Simulation summary

## Hf2RuRh (Fm-3m, no. 225)
PET-OMAD-S (machine-learned potential) results
formation enthalpy: -0.79 eV per atom

## Zn2PtAg (P4/mmm, no. 123)
r2SCAN results
formation enthalpy: -0.33 eV per atom